Calculated properties

the reaction Ru(Cp)* + O* → Ru* + cyclo[CH(O)CHCHCHCH]* on Ru(0001) by rev-vdW-DF2 (remark: the saddle is only one stage's, and another may be higher; DFT didn't follow the whole path) => breaking Ru-C bond distance at the TS 2.31 angstrom, C···O distance in the TS geometry (bond making) 1.48 angstrom, magnitude of the imaginary frequency at the transition state in the rigid-slab approximation 126 cm⁻¹, transition-state net Bader charge of the adsorbate -0.89 e, zero-point energy contribution to the forward activation barrier -0.09 eV